## LaNpN3 [Imma]
HSE06 results
theoretical smallest direct band-gap energy Eg,dir: 1.74 eV

## Ba3Mg4Ag2 [C2/m]
r2SCAN results
avg. Bader charge (Ba): 1.03 e
avg. Bader charge (Mg): 0.24 e
avg. Bader charge (Ag): -2.02 e

## CdCrO3 [P-1]
r2SCAN+U shifted to the HSE06 gap results
n∞: 2.43
high-frequency relative permittivity: 5.93
real refractive index (589 nm): 2.93
double refraction at long wavelengths: 0.388
Δn at 589 nm: 0.866
photon energy at which the direct absorption coefficient reaches 1 μm⁻¹: 2.09 eV

## PtAu2F8 [P-1]
r2SCAN+rVV10 results
energy above the convex hull: 46 meV/atom
atomisation energy per atom: 3.09 eV per atom
ρ: 8.12 g/cm^3
energy of formation including the spin-orbit interaction: -1.218 eV per atom

## Li2USnTe4 [P2/m]
r2SCAN+rVV10 results
volume per atom: 29.2 Å3/atom

## Ba2HfSeS3 [Immm]
r2SCAN+rVV10 results
Hf quadrupolar coupling constant CQ (absolute value): 780 MHz
Hf NQR frequency ν_NQR (highest line): 165 MHz
zz component of the Se electric-field-gradient tensor in its principal axis system: -3.03 ×10²¹ V/m²
Se quadrupolar asymmetry parameter ηQ: 0.82

## RbLaPuBr6 [P-31c]
r2SCAN+U results
volume per atom: 42.2 Å3/atom

## BaPtIn2Ge [I4mm]
HSE06 results
theoretical Eg: 0.00 eV

## LaBiAl2O6 [Imm2]
r2SCAN + spin-orbit coupling results
valence-band spin splitting: 13 meV
spin splitting ΔCB: 24 meV
CB spin-splitting coefficient α: 0.36 eV Å

## V2WRh9 [P4/mmm]
r2SCAN results
L*: 89
CIE 1976 a* coordinate: -3
yellowness (b*): 0.00
chroma (C*ab): 3

## Rb3PmEr2S6 [C2/m]
HSE06 results
remark: 4f levels left out
theoretical Eg: 3.18 eV

## C12H12BIN8Pb [P-1]
r2SCAN shifted to the HSE06 gap + spin-orbit coupling results
n (λ = 589 nm, E at 26° to c): 1.81
refractive index for 589 nm light polarised at an angle of 51° to the b-axis: 1.84
refractive index for 589 nm light polarised at an angle of 42° to the b-axis: 1.92

## Ca8MgPd2 [C2/m]
r2SCAN results
remark: elastically unstable
elastic constant C11: 42.4 GPa
elastic constant C12: 14.3 GPa
elastic constant C13: 22.6 GPa
elastic constant C22: 48.4 GPa
elastic constant C23: 16.5 GPa
elastic constant C33: 40.2 GPa

## HgZrSe2 [R-3m]
r2SCAN+rVV10 results
dNN(Zr–Se): 2.69 Å
dNN(Hg–Se): 3.55 Å

## C10H16N6O6 [P21/c]
r2SCAN+rVV10 shifted to the HSE06 gap results
n∞: 1.66
high-frequency relative permittivity: 2.75
real refractive index (589 nm): 1.68
double refraction at long wavelengths: 0.242
Δn at 589 nm: 0.258
reciprocal dispersive power: 43

## Nb4AlSiC2 [P-6m2]
r2SCAN results
modulus of rigidity (G): 111 GPa
Young's modulus: 279 GPa
Poisson ratio: 0.26
ρ: 6.57 g/cm^3
bulk modulus under hydrostatic loading: 196 GPa
universal anisotropy factor AU: 0.70

## Ca2BN2Cl [R-3m]
r2SCAN shifted to the HSE06 gap results
photon energy at which the direct absorption coefficient reaches 1 μm⁻¹: 5.24 eV
theoretical absorption threshold measured from the band-gap energy: 1.00 eV
photon energy at which the direct absorption coefficient reaches 10 μm⁻¹: 5.71 eV
α at 589 nm (direct transitions only): 0.00 per μm
limiting efficiency of a 0.5-micrometre-thick solar cell based on the direct absorption spectrum: 0.0 %

## Mg3Ru2 [P4132]
r2SCAN results
mean Mg Bader volume: 6.6 Å^3
mean Ru Bader volume: 31.4 Å^3

## NbSi [P212121]
r2SCAN results
imaginary part of the dielectric constant due to interband transitions at 3 eV: 15
imaginary part of the dielectric constant due to interband transitions at 5 eV: 12

## LaCuSi [I41md]
r2SCAN results
plasma frequency ωp: 2.06 eV
root mean square (RMS) electron velocity on the Fermi surface: 2.14 ×10⁵ m/s
figure of merit ρ0λ: 28.4 ×10⁻¹⁶ Ω m²
minimum plasma frequency: 1.92 eV
ħω_p (max): 2.32 eV
electrical resistivity times electron mean free path (ρ·λ) for transport along the best axis: 26.6 ×10⁻¹⁶ Ω m²

## MoMnIrSi [F-43m]
r2SCAN results
total magnetic moment per atom: 0.52 μ_B/atom

## PdPt3Sb2 [C2/m]
r2SCAN results
antimony 5p occupation number per atom: 3.2
band center ε_5p − EF of occupied Sb states: -4.90 eV

## CaGeN2 [Pna21]
r2SCAN results
c-axis hole effective mass: 1.8 m₀
hole effective mass along the b axis: 5.0 m₀
a-axis hole effective mass: 8.3 m₀

## K2Cr2NpS6 [C2/m]
r2SCAN results
effective density of states for holes at T = 300 K: 5.5e+20 per cm³
ΔE to next VB (same spin): 0.05 eV
absolute VBM↑–VBM↓ separation: 0.62 eV